WOF₄ + H₂O → W(OH)₂F₄ (addition, gas phase) by ωB97X-D3(BJ) => q(W) (Hirshfeld, reactant 1) 1.01 e, length of the reacting H–O bond in the second reactant 0.96 angstrom, MBO of the reacting H–O bond in reactant 2 1.00
WO₂Cl₂ + BH₃ → WH(O)(BH₂O)Cl₂ (addition, gas phase) by ωB97X-D3(BJ) => q(W) (Hirshfeld, reactant 1) 0.78 e, length of the reacting B–H bond in the second reactant 1.20 angstrom, MBO of the reacting B–H bond in reactant 2 0.98, boron partial charge in reactant 2 (Hirshfeld scheme) 0.18 e
WO₂Cl₂ + Si₂H₆ → WO(SiH₃O)(SiH₃)Cl₂ (addition, gas phase) by ωB97X-D3(BJ) => q(W) (Hirshfeld, reactant 1) 0.78 e, second-reactant Si-Si bond length for the bond that reacts 2.33 angstrom, MBO(Si–Si) for the reacting bond in the second reactant 0.95, Hirshfeld stockholder charge on the Si atom where the second reactant reacts 0.2 e
gas-phase oxidative addition WCp2 + H2O → WHCp2(OH) by ωB97X-D3(BJ) => q(W) (Hirshfeld, reactant 1) 0.20 e, length of the reacting O–H bond in the second reactant 0.96 angstrom, MBO of the reacting O–H bond in reactant 2 1.00, oxygen partial charge in reactant 2 (Hirshfeld scheme) -0.33 e
gas-phase oxidative addition WCp2 + SiH4 → WH(SiH3)Cp2 by ωB97X-D3(BJ) => q(W) (Hirshfeld, reactant 1) 0.20 e, length of the reacting Si–H bond in the second reactant 1.48 angstrom, MBO of the reacting Si–H bond in reactant 2 0.96, silicon partial charge in reactant 2 (Hirshfeld scheme) 0.29 e
the gas-phase addition WOCl4 + SiH2Cl2 → W(SiH2ClO)Cl5 by ωB97X-D3(BJ) => q(W) (Hirshfeld, reactant 1) 0.69 e, length of the reacting Si–Cl bond in the second reactant 2.04 angstrom, MBO of the reacting Si–Cl bond in reactant 2 1.18, silicon partial charge in reactant 2 (Hirshfeld scheme) 0.35 e